DFT results

| crystal | case | method | remark | result |
|---|---|---|---|---|
| melt-quenched amorphous B0.44Si0.39Ca0.17Ox | - | r2SCAN+rVV10 | a learned potential made the glass | harmonic lattice specific heat C_V at 100 K 0.304 J/g·K; harmonic lattice specific heat C_V at 150 K 0.457 J/g·K; harmonic lattice specific heat C_V at 200 K 0.585 J/g·K; harmonic lattice specific heat C_V at 250 K 0.695 J/g·K; harmonic lattice specific heat C_V at 300 K 0.787 J/g·K; harmonic lattice specific heat C_V at 400 K 0.932 J/g·K |
| a-Ta–Ni (51 at.% Ta and 49 at.% Ni) | - | r2SCAN | a learned potential made the glass | density 13.9 g/cm^3 |
| amorphous Al3O3N | H on O's site | HSE06 | this method missed its lab check in oxides; a learned potential made the glass | site-to-site standard deviation of the vertical transition level (0 → +1) relative to the valence band maximum 0.37 eV |
| melt-quenched amorphous Hf0.51Zr0.29Y0.12Ti0.08Ox | - | r2SCAN+rVV10 | a learned potential made the glass | average Hf Born effective charge Z* 5.00 e; average O Born effective charge Z* -2.52 e; average Ti Born effective charge Z* 4.70 e; average Y Born effective charge Z* 4.04 e; average Zr Born effective charge Z* 5.10 e |
| melt-quenched amorphous titanium hafnium oxide (Hf/(Ti+Hf) = 0.37) | - | r2SCAN+rVV10 | a learned potential made the glass; this method failed its lab check; its conductivities tend to be low | Allen-Feldman thermal conductivity at 300 K 0.964 W m-1 K-1; thermal diffusivity (300 K) 0.368 mm²/s |
| amorphous Co72B23Ta5 | - | r2SCAN | a learned potential made the glass | density 9.073 g/cm^3; mean coordination number 12.105; mean bond length ⟨d⟩ 2.409 Å; energy of formation ΔE_f -0.009 eV/atom |
| melt-quenched amorphous Ga–Te (11 at.% Ga and 89 at.% Te) | - | r2SCAN+rVV10 | a learned potential made the glass | harmonic lattice specific heat C_V at 500 K 0.204 J/g·K; harmonic lattice specific heat C_V at 600 K 0.204 J/g·K |
| melt-quenched amorphous LaTaHfOx (La:Ta:Hf = 85:9:6) | - | r2SCAN+rVV10 | a learned potential made the glass | Cahill-Watson-Pohl minimum thermal conductivity at T = 300 K 0.69 W m-1 K-1; high-temperature limit of the Cahill-Pohl minimum thermal conductivity 0.74 W m-1 K-1; longitudinal sound speed c_L 4.33 km/s; transverse sound velocity 2.16 km/s |
| amorphous Nb47Ti34Te19 oxide | - | r2SCAN | a learned potential made the glass | low-frequency dielectric constant 25.261 |
| melt-quenched amorphous TiAlOx (Ti:Al = 82:18) | - | r2SCAN+rVV10 | a learned potential made the glass | harmonic lattice specific heat C_V at 500 K 0.845 J/g·K; harmonic lattice specific heat C_V at 600 K 0.879 J/g·K |
| amorphous In57Hf25Al18 oxide | - | r2SCAN+rVV10 | a learned potential made the glass; this method failed its lab check; its conductivities tend to be low | Allen-Feldman thermal conductivity at 300 K 0.755 W m-1 K-1; thermal diffusivity (300 K) 0.309 mm²/s |
| amorphous Ge20Se59Te21 | - | r2SCAN+rVV10 | a learned potential made the glass | harmonic lattice specific heat C_V at 500 K 0.278 J/g·K; harmonic lattice specific heat C_V at 600 K 0.280 J/g·K |
| melt-quenched amorphous Hf-Zr-Al-Si-O-N (cation ratio Hf:Zr:Al:Si = 68:17:10:5, N/(N+O) = 0.2) | - | r2SCAN+rVV10 | a learned potential made the glass | density 8.12 g/cm^3 |
| melt-quenched amorphous Sn–As–Sb–Te (10 at.% Sn, 50 at.% As, 7 at.% Sb and 33 at.% Te) | - | r2SCAN+rVV10 | a learned potential made the glass; this method failed its lab check; its conductivities tend to be low | Allen-Feldman thermal conductivity at 600 K 0.158 W m-1 K-1 |
| amorphous Ti63Ta24La13 oxide | - | r2SCAN+rVV10 | a learned potential made the glass | average La Born effective charge Z* 4.64 e; average O Born effective charge Z* -2.57 e; average Ta Born effective charge Z* 6.13 e; average Ti Born effective charge Z* 5.06 e |
| melt-quenched amorphous aluminum-oxygen (40 at.% Al and 60 at.% O) | Fe at the Al position (Fe_Al) | HSE06 | this method failed its lab check; a learned potential made the glass; often metastable | σ[ε(-1/-2)] over sites, level referenced to the VBM 0.17 eV |